Computed values

Formula, Case, Method, Remark, Broken backbonds per supercell
"GeO2(110) (rutile, initially clean) following 1:2 O-to-Cl exchange of 3.7 O/nm²", 1.07 nm² surface cell, r²SCAN+rVV10, sensitive to the slab's thickness, 0